First-principles data

tin(IV) sulfide in Fd3̄m, cubic by GGA-PBEsol => calculated band gap 1.06 eV; vs experiment: SnS2 (CdI2 type, P-3m1): band gap = 2.21 eV (indirect, optical absorption)
baddeleyite titania(001), thickness t = 10.0 Å by GGA-PBE (remark: doubtful: the cells may differ in a second way, such as a distortion that only some of them made, so their differences needn't come from the stated change) => calculated band gap 2.72 eV; vs experiment: bulk TiO2 (phase not stated): band gap = 3.2 eV (bulk)